DFT results

Formula, System, Method, Remark, Result
"bare, unpassivated amorphous InGaZnO₄", "surface In atom (bonded to 5 O; 3.6 Å below the adsorbate-free surface's top heavy atom) beside reacted (3-dimethylaminopropyl)dimethylindium (split into C6H15InN (on O) and CH3 (on In)), surface coverage 0.86 nm⁻²", r2SCAN ΔSCF on r2SCAN+rVV10 geometries, "its lab check passed, but had no case like this; one small patch, and a learned potential made the glass; its calibration, in a metal, may not carry over; other products may be lower", "core-level In 3d5/2 binding energy (from the vacuum level of the adsorbate-free surface, calibrated to one measured line) 450.41 eV"
"clean In₂O₃(111) (bixbyite, space group Ia-3)", surface In atom (bonded to 6 O; 0.8 Å below the surface's top heavy atom), r2SCAN ΔSCF on r2SCAN+rVV10 geometries, "its calibration, in a metal, may not carry over", "core-level In 3d5/2 binding energy (from the vacuum level, calibrated to one measured line) 448.85 eV"